At the DFT-r2SCAN level, the •Ga≡N3 defect near the HfO2/GaN(0001) interface (0.7 Å into the GaN from interface 1, the Ga face, (0001), of GaN against HfO2, total charge 0, reaction: Ga• + NH3 → Ga-NH2 + H) (remark: one path at one site in one model; the released atom ends up bonded, not free; the products have a lower arrangement; the end differs between HSE06 and r2SCAN; only H's modes are counted, with one too many at the saddle; not checked against measurements) shows a vibrational zero-point term in the forward activation barrier for ¹H of -0.206 eV, a zero-point vibrational energy (ZPVE) correction to the forward barrier height, deuterium case of -0.146 eV, a ZPE correction to the reverse activation energy (H) of 0.000 eV, a ΔE_ZPE,rev (D) of 0.000 eV, a ZPE correction to ΔE_rxn with ordinary hydrogen (protium) of -0.206 eV and a ΔZPE of reaction for D of -0.146 eV. At the DFT-HSE06 level, a Si_i center in Al7ScN8 (Cm) (alloy with an ordered atomic arrangement) (remark: a lower state may be missing; not converged with the cell's size; the host's gap may be too narrow; this method missed its lab check) shows a (0/1-) defect level above the top of the valence band of 3.70 eV and a (0/1-) defect level below the bottom of the conduction band of 1.64 eV. At the r²SCAN+rVV10 level, ZB AlN containing 16.7% magnesium and 16.7% germanium (cation basis) (fully relaxed, single Al32Mg8Ge8N48 SQS) shows a cell volume divided by the number of cation sites of 21.65 Å^3. According to rev-vdW-DF2, TiCpCl3 adsorbed on Al-terminated Al3Ti(110) precovered with 5.0 C2H5 per nm² (supercell area of 1.4 nm²) has an adsorption-induced work function change of 0.05 eV and a highest harmonic wavenumber of the adsorbate of 3167 cm-1.